First-principles data

MACE-MPA-0 (machine-learned potential) predicts that the (100) surface of MgPb4S4Se [C2/m] (11.8 Å film) has a specific surface energy of 0.25 J/m^2.
PBEsol+SOC predicts that NaCeSe2 [R-3m] (remark: doubtful: the moment doesn't fit the electron count, so bands are partly filled on this k-mesh) has a highest spin magnetic moment among all atomic sites of 0.884 Bohr magnetons and a max. abs. orbital moment on a single atom of 0.863 Bohr magnetons.
SG4 gives monoclinic Ba₂Ir₃O₈ (110) [C2/m] (5.6 Å slab) a work function φ of 3.04 eV.
MACE-MPA-0 (machine-learned potential) gives orthorhombic MgHg₂Te₃ [Cmc2₁] (remark: without LO-TO splitting) a highest phonon wavenumber at q = 0 (without LO–TO splitting) of 225 cm⁻¹.
r2SCAN+rVV10 predicts that a neutral Te vacancy (site 5 of 6) in BiSb2GaTe6 [Cm] (30-atom cell, from the pure elements) (remark: doubtful: it includes the strain energy of another functional's geometry) has an energy of formation of 1.21 eV.
r2SCAN predicts that neutral antisite manganese on the titanium sublattice (Mn_{Ti}) (8-fold site) in tetragonal Ti₃MnPd₄ [P4/mmm] (periodic cell with 32 atoms) has a N(E) within ~0.4 eV of E_F of 0.553 states/eV per atom, a near-E_F spin polarization of -4.62 %, a total spin moment m_s of the cell of 3.659 Bohr magnetons and a highest spin magnetic moment among all atomic sites of 3.964 Bohr magnetons.
r2SCAN predicts that hexagonal SrZnSi (112̄0) [P6₃/mmc] (8.5 Å slab) has an ionisation energy of 3.60 eV.
r2SCAN predicts that arsenic-site phosphorus (P_{As}) (next to 4 Ga) in tetragonal ordered In₀.₅Ga₀.₅As₀.₅Sb₀.₅ [P4̄m2] (site fraction 1/8) has a unit-cell parameter a of 4.311 Å, a unit-cell edge length c of 12.28 Å, an average bond length at the dopant site (4 nearest neighbors) of 2.466 Å and a per-atom volume change ΔV/V_0 of -0.678 %.
PBEsol gives orthorhombic TiW (110) [Cmme] (5.1 Å slab) a work function φ of 3.94 eV.
HSE06 predicts that tetragonal Ir₄Cu [I4/m] has a N(E) within ~0.4 eV of E_F of 0.644 states/eV per atom.
LDA predicts that rhombohedral Zr₂GaB [R3̄m] has a N(E) within ~0.4 eV of E_F of 0.563 states/eV per atom.
OFR2 predicts that a neutral interstitial hydrogen atom (Hᵢ) in tetragonal Mg₁₂RhIn₃ [P4/mmm] (32-atom cell, chemical potentials of the pure elements) (remark: doubtful: it includes the strain energy of another functional's geometry) has an energy of formation of 0.03 eV.